First-principles data

titanium carbide (space group Fm-3m), bound Cl–vacancy pair, with the vacancy on the C site,, Cl with 6 Ti and 12 C neighbors by RPBE on rescaled r2SCAN geometries (remark: not checked against measurements; the lowest interstitial has a host atom off its site, which may take a high barrier to reach) -> binding energy of interstitial chlorine to the vacancy excluding ZPE (positive for attraction) 3.50 eV, vacancy trap binding energy for the chlorine interstitial (attraction positive, r2SCAN ZPVE included) 3.50 eV
HfC (space group Fm-3m), Cl trapped at a vacancy of C, Cl next to 6 Hf by RPBE on rescaled r2SCAN geometries (remark: not checked against measurements) -> binding energy of interstitial chlorine to the vacancy excluding ZPE (positive for attraction) 4.82 eV, vacancy trap binding energy for the chlorine interstitial (attraction positive, r2SCAN ZPVE included) 4.82 eV